DFT results

- SrAg4Sb2 in R-3m: HSE06+SOC undoped Seebeck coefficient at 300 K in the density-of-states scattering model -4 uV/K
- Cu2HfSe3 in C2/m: r2SCAN+SOC (remark: The undoped crystal's own electrons and holes change the coefficient by 10 μV/K or more up to 10¹⁸ per cm³ at 600 K and up to 10¹⁹ at 900 K, and the second set's often at heavier doping and lower temperature too. Those values, of which some even have their sign reversed, hang on the gap, and on giving electrons and holes the same relaxation time. r2SCAN usually makes a gap too narrow) undoped Seebeck coefficient at 300 K in the density-of-states scattering model -134 uV/K
- AgCuAl2O4 in P-6m2: r2SCAN+SOC (remark: The undoped crystal's own electrons and holes change the coefficient by 10 μV/K or more up to 10¹⁸ per cm³ at 900 K, and the second set's often at heavier doping and lower temperature too. Those values hang on the gap, and on giving electrons and holes the same relaxation time. r2SCAN usually makes a gap too narrow. HSE06 gives these bands a gap of 2.34 eV) undoped Seebeck coefficient at 600 K in the density-of-states scattering model -987 uV/K
- ordered SrTe0.8S0.2 in I4/mmm: HSE06+SOC undoped Seebeck coefficient at 900 K in the density-of-states scattering model -158 uV/K
- Ba3Si4P6 in P21/m: r2SCAN+SOC (remark: The undoped crystal's own electrons and holes change the coefficient by 10 μV/K or more up to 10¹⁹ per cm³ at 900 K, and the second set's often at heavier doping and lower temperature too. Those values hang on the gap, and on giving electrons and holes the same relaxation time. r2SCAN usually makes a gap too narrow. HSE06 gives these bands a gap of 1.08 eV) undoped Seebeck coefficient at 300 K in the density-of-states scattering model 30 uV/K
- Ru4Al3B2 in P4/mmm: HSE06+SOC undoped Seebeck coefficient at 600 K in the density-of-states scattering model 5 uV/K, undoped Seebeck coefficient at 900 K in the density-of-states scattering model -4 uV/K
- BaZrN2 in P4/nmm: r2SCAN+SOC undoped Seebeck coefficient at 600 K in the density-of-states scattering model -958 uV/K
- BiScSe3 in R3m: r2SCAN+SOC (remark: The undoped crystal's own electrons and holes change the coefficient by 10 μV/K or more up to 10¹⁸ per cm³ at 600 K and up to 10¹⁹ at 900 K, and the second set's often at heavier doping and lower temperature too. Those values hang on the gap, and on giving electrons and holes the same relaxation time. r2SCAN usually makes a gap too narrow. HSE06 gives these bands a gap of 0.65 eV) undoped Seebeck coefficient at 900 K in the density-of-states scattering model 21 uV/K
- Mo3Te2S4 in P3m1: HSE06+SOC undoped Seebeck coefficient at 300 K in the density-of-states scattering model -8 uV/K
- ordered Sn0.5Ge0.5Te in Pnma: HSE06+SOC undoped Seebeck coefficient at 300 K in the density-of-states scattering model -433 uV/K, undoped Seebeck coefficient at 600 K in the density-of-states scattering model -262 uV/K, undoped Seebeck coefficient at 900 K in the density-of-states scattering model -205 uV/K
- Cu2Te2Se5 in C2/m: r2SCAN+SOC (remark: The undoped crystal's own electrons and holes change the coefficient by 10 μV/K or more up to 10²¹ per cm³ at 300 K, up to 10²¹ at 600 K and up to 10²¹ at 900 K, and the second set's often at heavier doping and lower temperature too. Those values hang on the overlap, and on giving electrons and holes the same relaxation time. r2SCAN can close a real gap) undoped Seebeck coefficient at 300 K in the density-of-states scattering model 5 uV/K, undoped Seebeck coefficient at 600 K in the density-of-states scattering model 7 uV/K, undoped Seebeck coefficient at 900 K in the density-of-states scattering model 2 uV/K
- Bi2O2S in Pnnm: HSE06+SOC undoped Seebeck coefficient at 600 K in the density-of-states scattering model -1034 uV/K
- LaZnSn in P63/mmc: r2SCAN+SOC (remark: The undoped crystal's own electrons and holes change the coefficient by 10 μV/K or more up to 10²⁰ per cm³ at 300 K, up to 10²¹ at 600 K and up to 10²¹ at 900 K, and the second set's often at heavier doping and lower temperature too. Those values, of which some even have their sign reversed, hang on the overlap, and on giving electrons and holes the same relaxation time. r2SCAN can close a real gap. HSE06 gives these bands no gap) undoped Seebeck coefficient at 300 K in the density-of-states scattering model -3 uV/K, undoped Seebeck coefficient at 600 K in the density-of-states scattering model 3 uV/K, undoped Seebeck coefficient at 900 K in the density-of-states scattering model 8 uV/K
- CaRhIn4 in Pmma: r2SCAN+SOC (remark: The undoped crystal's own electrons and holes change the coefficient by 10 μV/K or more up to 10²⁰ per cm³ at 300 K, up to 10²¹ at 600 K and up to 10²¹ at 900 K, and the second set's often at heavier doping and lower temperature too. Those values hang on the overlap, and on giving electrons and holes the same relaxation time. HSE06 gives these bands no gap) undoped Seebeck coefficient at 300 K in the density-of-states scattering model -8 uV/K, undoped Seebeck coefficient at 600 K in the density-of-states scattering model -15 uV/K
- AgBiSnS3 in P21/m: r2SCAN+SOC (remark: The undoped crystal's own electrons and holes change the coefficient by 10 μV/K or more up to 10¹⁸ per cm³ at 900 K, and the second set's often at heavier doping and lower temperature too. Those values hang on the gap, and on giving electrons and holes the same relaxation time. r2SCAN usually makes a gap too narrow. HSE06 gives these bands a gap of 1.23 eV) undoped Seebeck coefficient at 900 K in the density-of-states scattering model 11 uV/K
- Ag3VO4 in C2/c: HSE06+SOC undoped Seebeck coefficient at 900 K in the density-of-states scattering model -570 uV/K
- C14H16N2O8Zn in P-1: r2SCAN+SOC undoped Seebeck coefficient at 900 K in the density-of-states scattering model 343 uV/K
- SrLaAgTe2S in Cmcm: HSE06+SOC undoped Seebeck coefficient at 600 K in the density-of-states scattering model -78 uV/K
- 2H-AgGaO2: r2SCAN+SOC (remark: The undoped crystal's own electrons and holes change the coefficient by 10 μV/K or more up to 10¹⁸ per cm³ at 900 K, and the second set's often at heavier doping and lower temperature too. Those values hang on the gap, and on giving electrons and holes the same relaxation time. r2SCAN usually makes a gap too narrow. HSE06 gives these bands a gap of 2.05 eV) undoped Seebeck coefficient at 600 K in the density-of-states scattering model -903 uV/K
- PbSnTe2 in R3m: r2SCAN+SOC (remark: The undoped crystal's own electrons and holes change the coefficient by 10 μV/K or more up to 10¹⁹ per cm³ at 300 K, up to 10²⁰ at 600 K and up to 10²⁰ at 900 K, and the second set's often at heavier doping and lower temperature too. Those values, of which some even have their sign reversed, hang on the gap, and on giving electrons and holes the same relaxation time. r2SCAN usually makes a gap too narrow. HSE06 gives these bands a gap of 0.16 eV) undoped Seebeck coefficient at 600 K in the density-of-states scattering model 0 uV/K
- Ag2ZnIn2S5 in Cm: r2SCAN+SOC (remark: The undoped crystal's own electrons and holes change the coefficient by 10 μV/K or more up to 10¹⁸ per cm³ at 600 K and up to 10¹⁹ at 900 K, and the second set's often at heavier doping and lower temperature too. Those values, of which some even have their sign reversed, hang on the gap, and on giving electrons and holes the same relaxation time. r2SCAN usually makes a gap too narrow. HSE06 gives these bands a gap of 1.25 eV) undoped Seebeck coefficient at 300 K in the density-of-states scattering model -986 uV/K
- Nb2PdSe2S4 in C2/m: r2SCAN+SOC (remark: The undoped crystal's own electrons and holes change the coefficient by 10 μV/K or more up to 10²¹ per cm³ at 300 K, up to 10²¹ at 600 K and up to 10²¹ at 900 K, and the second set's often at heavier doping and lower temperature too. Those values, of which some even have their sign reversed, hang on the overlap, and on giving electrons and holes the same relaxation time. r2SCAN can close a real gap) undoped Seebeck coefficient at 600 K in the density-of-states scattering model -5 uV/K, undoped Seebeck coefficient at 900 K in the density-of-states scattering model 8 uV/K
- Ba3SrBi2O9 in P-3m1: HSE06+SOC undoped Seebeck coefficient at 900 K in the density-of-states scattering model -764 uV/K
- wurtzite GaSb: HSE06+SOC undoped Seebeck coefficient at 300 K in the density-of-states scattering model -211 uV/K